As₈Te₃ (C2/m), neutral vacancy on the arsenic sublattice (site 3 of 4), supercell of 33 atoms, under tellurium-rich conditions by HSE06+D3(BJ) (remark: doubtful: it includes the strain energy of another functional's geometry) -> formation energy 0.81 eV
ordered In₀.₂₅Ga₀.₁₂₅Al₀.₆₂₅N (Cm), neutral vacancy on the nitrogen sublattice (site 3 of 8), pure-element reservoirs, 32-atom supercell by SevenNet-0 (machine-learned potential) -> formation energy 4.28 eV
TiNbSn₄ intermetallic (I4/mcm), neutral vacancy on the titanium sublattice, pure-element reservoirs, 24-atom supercell by r²SCAN -> formation energy 1.59 eV
barium yttrium molybdenum oxide (Ba₃Y₂MoO₉) (P3̄m1), neutral yttrium-on-barium antisite defect (site 1 of 2), pure-element reservoirs, 30-atom supercell by r²SCAN+rVV10 -> formation energy 1.85 eV
Cs₂AuBi intermetallic (Cmcm), neutral bismuth-on-gold antisite defect, pure-element reservoirs, 32-atom supercell by r²SCAN (remark: doubtful: it includes the strain energy of another functional's geometry) -> formation energy 0.88 eV
silver copper indium sulfide (Ag₂CuInS₄) (I4̄), neutral lithium in an interstitial position, pure-element reservoirs, 32-atom supercell by r²SCAN+SOC -> formation energy -2.18 eV
Ca₂PtAl₃ intermetallic (R3̄m), neutral calcium-on-aluminum antisite defect, pure-element reservoirs, 24-atom supercell by r²SCAN -> formation energy 1.95 eV
SrRh₂Zn₂ intermetallic (I4/mmm), neutral zinc-on-rhodium antisite defect (4-fold site), pure-element reservoirs, 30-atom supercell by r²SCAN -> formation energy -0.24 eV